Simulation summary

At the r²SCAN level, Ba2In4PdPt [#38] shows a Pt-site Vzz of 20.4 ×10²¹ V/m² and a quadrupole asymmetry parameter for platinum of 0.31.
According to r²SCAN, CuHfIrRh [#47] has an Ir-site Vzz of -12.8 ×10²¹ V/m², a quadrupole asymmetry parameter for iridium of 0.73, an Ir quadrupolar coupling magnitude of 253 MHz and a highest pure quadrupole resonance frequency of iridium of 137 MHz.